Crystal	Space group	Case	Functional	Remark	Result
reaction Ni(CH2CHCH2)(Cp)* → Ni(Cp)* + CH2CHCH2* on Ni-terminated δ-Ni2Si(100) (axes b < a < c) precovered with 2.9 N(CH3)2 per nm²	-	1.05 nm² surface supercell	harmonic transition-state theory on optB88-vdW//rev-vdW-DF2	the same calculation in rev-vdW-DF2 missed its lab check on clean surfaces' barriers; the layer rearranges into a higher form than its reference, and a lower one may exist; an adsorbate's ring lies on the surface, and has nearly left its metal; the surface itself rearranges; may be too fast, as any rise to the separated fragments isn't counted	log10 of the forward rate constant in s⁻¹ (200 °C) 7.7; log10 of the forward rate constant in s⁻¹ (300 °C) 8.8; log10 of the forward rate constant in s⁻¹ (400 °C) 9.5
Ti diffusion along the Σ17 (530)[001] symmetric tilt grain boundary in bcc Mo	-	-	PBEsol	the same calculation in r2SCAN missed its lab check	migration barrier of the pair of substitutional Ti and a vacancy on Mo sites (along [001]) 1.74 eV; migration barrier of the pair of substitutional Ti and a vacancy on Mo sites (along [3-50]) 1.82 eV; migration barrier of the Ti interstitial or interstitialcy (along [001]) 1.19 eV
SiH$_{3}$F adsorbed on Si-terminated ZrSi$_{2}$(021) (axes c < a < b)	-	-	optB88-vdW//rev-vdW-DF2	the same calculation in rev-vdW-DF2 missed its lab check on binding energies	harmonic free energy of adsorption at 10 Pa (200 °C) 0.64 eV; harmonic free energy of adsorption at 10 Pa (300 °C) 0.87 eV; harmonic free energy of adsorption at 10 Pa (400 °C) 1.09 eV
polar orthorhombic HfO$_{2}$ (space group Pca2_1) with 3.12% of the cations replaced by Ca and 3.12% by Mo	-	unstressed, one Hf$_{30}$CaMoO$_{64}$ SQS, uniform polarization inversion, SA-type oxygen displacement across the cation planes, Pbcm structure on the path	r2SCAN+rVV10	not checked against measurements	switching barrier 159.1 meV per formula unit; energy of the reversed state relative to the start, with the dopants left in place 0.8 meV per formula unit; spontaneous polarization (half the charge switched along c) 68.4 μC/cm²
substitutional Cl at the O site in a-InGaZnO with In:Ga:Zn = 5:1:3	-	oxygen position formerly bound to one zinc (1.99 Å) and two indium atoms (2.05, 2.09 Å)	HSE06	a learned potential made the glass; not checked against measurements; one site in one model; includes a lasting rearrangement of the glass	Fermi level, counted upwards from the conduction band minimum, at which the ion takes two electrons and parts into a neutral O vacancy and a distant ion (charge +1) 0.83 eV
activated complex in the gas-phase protolytic reaction between GeCl$_{4}$ and PH$_{3}$ that yields GeCl$_{3}$PH$_{2}$ and HCl	-	on the singlet potential energy surface	ωB97X-D3(BJ)	-	H-Cl distance (forming bond) 1.82 Å; H-Cl Mayer bond order (forming bond) 0.26
fluorine-terminated m-HfO$_{2}$($\bar{1}$11) with a F surface density of 18.3 nm⁻²	-	reaction Hf* + 4 F* + 2 CH3SH(g) → Hf vacancy + HfF2(SCH3)2(g) + 2 HF(g) at a top Hf atom (originally bonded to 6 F; already out on the surface, 6.3 Å from its lattice site), reconstructed surface, 1.31 nm² cell	ωB97M-V//r2SCAN+rVV10	r2SCAN+rVV10 missed its lab check on which materials etch; the surface has many rebuilt forms, and lower ones may exist; the surface is metastable, as it has a lower form	overall reaction energy per atom removed 4.47 eV
rutile SnO2	P42/mnm	N on O's site next to Ta on Sn's site, charge 0, Cs symmetry	RPBE at r2SCAN's lattice	-	bond length N-Ta (at the defect) 1.902 Å
reaction RhCp(CO)2* + O* → Rh(CO)2* + cyclo[CH(O)CHCHCHCH]* on Rh(211)	-	-	RPBE//rev-vdW-DF2	this method puts whole depositions too far uphill; a bond is so stretched that an adsorbate may be little more than its pieces	reaction energy (each species adsorbed separately) 0.67 eV
cubic Y$_{2}$O$_{3}$	-	$\mathrm{Cl_{O}}$, charge 0, spin 1/2, about C1 symmetry, nucleus: O with 4 Y at 2.23 to 2.29 Å, 3.87 Å from the atom with the most spin	r2SCAN on HSE06 geometries	-	quadrupole coupling eQVzz/h of ¹⁷O -0.64 MHz; net spin on the atom (in its Voronoi cell) 0.049 electrons
a-In-Ga-O (cation ratio In:Ga = 1:2)	-	O atom (bonded to 2 In and 1 Ga; 3.73 Å from the defect) at interstitial H (charge +1; as a hydroxyl; nearest metals Ga at 2.5 Å, In at 2.6 Å, Ga at 2.7 Å, Ga at 2.8 Å and In at 3.2 Å)	r2SCAN	not checked against measurements; a learned potential made the glass; without the cell's charged background, about 0.2 eV higher per unit of positive charge; with the core hole its sign may differ	initial-state O 1s binding-energy shift (relative to its element's mean in the defect-free film) -0.06 eV; initial-state O 1s binding-energy shift (relative to the same atom without the defect) 0.25 eV
Ge	Fd$\bar{3}$m	interstitial C at the Lomer edge dislocation, Burgers vector 1/2⟨110⟩, line along ⟨110⟩, glide plane (001), core structure: 5/7 ring, one defect per 16.1 Å of line	r2SCAN	this method missed its lab check in Si; may be much too strong, as the cell's other dislocations add to the shear; the crystal between the cell's cores is strongly sheared	binding energy to the dislocation (positive if they attract, charge 0) 1.72 eV
amorphous In-Ga-Zn oxide (In:Ga:Zn = 2:1:3)	-	Ga atom (bonded to 4 O; 2.07 Å from the defect) at an O vacancy (charge +2; the missing O was bonded to 2 Ga and 2 Zn; nearest metals Ga at 2.1 Å, Zn at 2.2 Å, Zn at 2.4 Å, Ga at 2.4 Å and Zn at 3.2 Å)	r2SCAN	not checked against measurements; a learned potential made the glass; without the cell's charged background, about 0.2 eV higher per unit of positive charge; with the core hole its sign may differ	initial-state Ga 1s binding-energy shift (relative to its element's mean in the defect-free film) 0.44 eV; initial-state Ga 1s binding-energy shift (relative to the same atom without the defect) 0.57 eV
hydroxylated monoclinic HfO2(-111), with 2.3 terminal OH and 2.3 bridging OH per nm²	-	F atom (in F3S; bonded to S; F-S 1.59 Å; one of 2 alike) of reacted SF4 (split into F3S (on O) and F (on Hf)), coverage 0.76 per nm²	r2SCAN ΔSCF on r2SCAN+rVV10 geometries	its lab check passed, but had no case like this; other products may be lower	core-level F 1s binding energy (from the vacuum level of the adsorbate-free surface, calibrated to one measured line) 692.40 eV
amorphous form of Ga$_{2}$O$_{3}$	-	Ga atom (bonded to 5 O; 3.59 Å from the defect) at an O vacancy (charge 0; the missing O was bonded to 2 Ga; nearest metals Ga at 1.4 Å, Ga at 1.6 Å, Ga at 2.7 Å, Ga at 3.6 Å and Ga at 3.6 Å)	HSE06 on r2SCAN geometries	such values missed their lab check; a learned potential made the glass; the sign means little, as η is near 1	quadrupole coupling C_Q of ⁷¹Ga -16.5 MHz
protonolysis reaction Sn(CH$_{3}$)$_{2}$(OH)$_{2}$(g) + H$_{2}$O(g) → Sn(CH$_{3}$)(OH)$_{3}$(g) + CH$_{4}$(g)	-	-	transition-state theory with Eckart tunneling on PBE0-D3(BJ)//ωB97X-D3(BJ)	the same calculation in ωB97M-V missed its lab check on rates	log10 of the rate constant in cm³ molecule⁻¹ s⁻¹ (100 °C, high-pressure limit) -30.5; log10 of the rate constant in cm³ molecule⁻¹ s⁻¹ (200 °C, high-pressure limit) -27.1; log10 of the rate constant in cm³ molecule⁻¹ s⁻¹ (300 °C, high-pressure limit) -24.9; log10 of the rate constant in cm³ molecule⁻¹ s⁻¹ (400 °C, high-pressure limit) -23.2